Calculated properties

amorphous InGaZnO4 (cooled at 270 K/ps), O atom (of a hydroxyl; neighbours Ga at 1.89 Å (which has 5 O), In at 2.27 Å (6 O), Ga at 2.31 Å (5 O); H at 1.002 Å; 1.0 Å from the defect) at interstitial H (charge +1; as a hydroxyl; nearest metals Ga at 2.5 Å, Ga at 2.6 Å, Ga at 2.7 Å, In at 2.8 Å and Zn at 2.8 Å) by HSE06 on r2SCAN geometries (remark: such values missed their lab check; a learned potential made the glass) => ¹⁷O C_Q -5.01 MHz, quadrupole asymmetry parameter η 0.72
clean RuAl(110), C atom (bonded to H and 2 C, and to 2 Ru of the surface; one of 2 alike) of intact adsorbed MgCp2, coverage 1.00 × 10¹⁴ cm⁻² by r2SCAN on r2SCAN+rVV10 geometries (remark: partly dissociated, with a bond stretched by over 18%; at best metastable, as a reacted form is lower) => C Bader charge (ground state) -0.20 e, Bader charge of C with the core hole (hole charge included) -1.13 e, adsorbate Bader electron gain in the core-hole state (overstates charge transfer) 0.71
amorphous SiO2 with 4.1 OH per nm², reaction Ru(dmbd)(CO)3 → Ru(dmbd)(CO)2* + CO (Ru(dmbd)(CO)3 = tricarbonyl(2,3-dimethylbutadiene)ruthenium) at a full inhibitor layer of acetic acid (bound by AcOH + OH* → C2H3O2* + H2O; 3.4 per nm²), less one molecule per cell,, 1.45 nm² cell, gas at 10 Pa by transition-state theory on HSE06-D3(BJ)//r2SCAN+rVV10 (remark: not checked against measurements; one patch of a glass that a learned potential made; the slab has a lower form; with estimated vibrations) => log10 of the net turnover frequency in s⁻¹ at 150 °C, neglecting competing reactions -14.5, log10 of the net turnover frequency in s⁻¹ at 250 °C, neglecting competing reactions -12.1, log10 of the net turnover frequency in s⁻¹ at 350 °C, neglecting competing reactions -10.4
H impurity at the bcc-Mo Σ13(510)[001] STGB, 1 solute atom per 0.76 nm² by r²SCAN (remark: only its sign was checked against measurements) => ΔW_sep per solute atom (Rice-Wang), solute at the most stable site of either fracture surface, negative for embrittlement -0.42 eV, segregation-induced change in ideal work of fracture per unit area, solute at its most stable site on either fracture surface -0.09 J/m²
reaction Ru(EtCp)(dmpd)* → Ru(CH3C(CH)CHC(CH2)CH3)(EtCp)* + H* on Ru(0001) precovered with 0.6 dmpd per nm², 1.59 nm² cell, dmpd: 2,4-dimethylpentadienyl by RPBE//rev-vdW-DF2 (remark: any barrier to entering the layer is left out) => ETS − E(gas-phase reactant) 2.77 eV
the reaction CHNH* → CH* + NH* on Si-terminated PtSi(011) (axes b < a < c) by rev-vdW-DF2 (remark: this method missed its lab check) => intrinsic activation energy of the surface step, from the adsorbed reactant 2.06 eV
amorphous Si3N4 with 4.3 NH2 and 4.3 NH per nm², reaction [C11H19O2]* + RuO4 → [C11H19O2]O2RuO2* at a full inhibitor layer of 2,2,6,6-tetramethyl-3,5-heptanedione (enol) (bound by Hthd + NH2* → C11H19O2* + NH3; 1.7 per nm²), 1.16 nm² cell, gas at 10 Pa by transition-state theory on rev-vdW-DF2//r2SCAN+rVV10 (remark: not checked against measurements; its edge-sharing tetrahedra may be unusually reactive; its electronic state is in doubt; one patch of a glass that a learned potential made; the slab has a lower form; with estimated vibrations) => Arrhenius activation energy of the surface reaction starting from the adsorbed state at 250 °C 1.12 eV, log10 of the rate constant from the adsorbed state in s⁻¹ at 250 °C 0.3, log10 of the forward rate per site in s⁻¹ at 250 °C, ignoring the reverse reaction -7.1
the product complex of the gas-phase abstraction RhCl(PF3)2 + SiH3 → Rh(PF3)2 + SiH3Cl, doublet by PW6B95-D3(BJ)//ωB97X-D3(BJ) (remark: not checked against measurements) => enthalpy at 298 K with respect to the infinitely separated reactants -181.4 kJ/mol